Task: estimate the rev-vdW-DF2 result for BAl5N5Sb (space group P3m1).
Answer: density of states within about 0.4 eV of the Fermi level 0.144 states/eV per atom